Calculated properties

| Compound | Symmetry | System | Theory | Remark | Result |
|---|---|---|---|---|---|
| LiI·H2O | Cmcm | - | DD-r²SCANH with spin-orbit coupling | - | DD-r²SCANH direct–fundamental gap difference Eg,dir − Eg 0.00 eV |
| TlBa2TaO6 | Fm-3m | - | HSE06 | - | calculated minimum direct band gap 4.33 eV |
| TaSiAs | P4/nmm | - | r²SCAN+rVV10 | - | calculated E_gap 0.0 eV |
| threefold-coordinated N in 6 nm HfO2 on 1.28 nm SiO2 | - | - | VASP (HSE06 single points, Freysoldt) | - | binding energy Eb 0.000 eV; log₁₀ ΔVGS(th) (mV) 0.720; log10 of the gate leakage current density in A/cm² -6.28; log10 of the random telegraph noise in µV 2.59 |
| Hg-doped (10^20.1 cm⁻³) AlAs alloyed with 50% GaAs and grown at 900 °C with an anion share of 0.75 | - | - | VASP (PBEsol) | - | base-10 logarithm of the hole concentration per cm³ 20.10; μ − μ_sat 0.501 eV |
| Pb2SCl2 | P-3m1 | - | r²SCAN+rVV10 | - | ρ 6.02 g cm⁻³; energy relative to competing phases 65 meV atom⁻¹; cohesive energy (E_coh) 3.46 eV per atom |
| MoTe2, doped with 10^20.46 cm⁻³ Nb, grown at 800 °C with anion share 0.4 | - | - | HSE06 defect energies with mass action | - | base-10 logarithm of the hole concentration per cm³ 20.46; log10 dopant solubility [cm^-3] 21.03; μ − μ_sat -0.263 eV |
| BaRh2P2(103) surface | I4/mmm | - | r²SCAN | - | E_vac − EF 3.6 eV |
| In2GaAs3 | I-4m2 | (116) surface | r²SCAN+rVV10 | - | semilocal EA 4.60 eV; ionization energy (IE) calculated with a semilocal XC functional 5.01 eV |
| Zn-doped (10^15 cm⁻³) InSe alloyed with 20% GaSe and grown at 325 °C with an anion share of 0.6 | - | - | Our DFT code (r²SCAN) | an upper limit | base-10 logarithm of the compensating charge per cubic centimeter 12 |
| RbK3Se4 | C2 | - | r²SCAN with spin-orbit coupling | - | r2SCAN+SOC band gap 1.83 eV |
| NdRhCuGe2 | I-4m2 | - | r²SCAN | - | ρ 8.45 g cm⁻³; energy relative to competing phases 70 meV atom⁻¹; Fermi-level density of states 0.66 per eV per atom |